orthorhombic GeSi2 in Pmna, neutral silicon vacancy (next to 1 Ge and 3 Si), in the silicon-rich limit, using a cell of 24 atoms by HSE (remark: doubtful: it includes the strain energy of another functional's geometry) -> E_form 3.16 eV
orthorhombic La2Rh3Co2B4 in Fmmm, neutral lanthanum vacancy, 33-atom supercell, referenced to the pure elements by MACE-MPA-0 (machine-learned potential) -> E_form 2.93 eV
Ba3Cu2Si4 in C2/m by HSE -> calculated bandgap 0.00 eV
orthorhombic Rb2Hg4ScAlTe8 in P222 by MACE-MPA-0 (machine-learned potential) -> isotropic shear modulus μ (Hill approximation) 5.37 GPa, Young's modulus (Voigt–Reuss–Hill average) 13.97 GPa, maximum zone-centre phonon frequency ω_max of the modelled cell 270.6 1/cm, alloy formation enthalpy from the I222 parent compounds RbHg2ScTe4 and RbHg2AlTe4 1.534 meV atom⁻¹, ν_H 0.302, aggregate compressional wave velocity V_P 1.912 km/s
4H-CdBr2, 2D sheet, 2-layer by HSE06+D3 -> mean nearest-neighbour (NN) spacing 2.793 Å, height difference Δz between the highest and lowest atoms 9.612 Å, average layer spacing d_avg 6.495 Å
tetragonal WO3 in P4/nmm, titanium atom occupying a tungsten lattice site, 25% Ti doping by HSE (remark: doubtful: the run may have ended in a false, metastable or unconverged electronic or spin state) -> calculated largest E_g near the Fermi energy 2.397 eV, calculated electronic gap between occupied and empty levels 0.000 eV; vs experimental value: undoped WO3 (P21/c): band gap = 2.7 eV
tetragonal Co2Pt3Cu in P4/mmm by GGA-PBEsol -> enthalpy of formation -0.10 eV per atom
CuGa2AsSe2 in Cmc21, (010) surface, 3.4 Å film by GGA-PBEsol -> specific surface energy 0.33 J m⁻²
hexagonal NaSrBi in P-62m, (10-10) surface, 14.4 Å slab by WC -> E_vac − E_CBM 2.02 eV
NbPt6In in P4/mmm, W substituting for Nb, 1 in 4 by HSE -> density of electronic states g(E) within roughly 0.4 eV on either side of the Fermi level 0.319 states/eV per atom
CrIrGa2 in Fm-3m, Rh substituting for Ir, 1 in 8 by r²SCAN -> substitution energy E_sub -0.29 eV
triclinic BiSb3P4S4 in P1 by r2SCAN+rVV10 -> electron band mass 0.32 m_e
orthorhombic Te2Br in Pnma, antimony atom occupying a tellurium lattice site (site 1 of 4), 1/32 substitution by HSE06+D3(BJ) -> calculated electronic gap between occupied and empty levels 0.000 eV
trigonal CdHg4Zn3S8 in P3m1 by r²SCAN -> length of lattice vector a 4.019 Å, lattice constant c 26.79 Å
Sc6In2N in Fm-3m by r2SCAN-L -> calculated bandgap 0.00 eV
HfPd2In in P4/mmm, under +1.6% of biaxial strain in the (001) plane (on the ordered crystal's own axes) by SOGGA11 -> density of electronic states g(E) within roughly 0.4 eV on either side of the Fermi level 0.504 states/eV per atom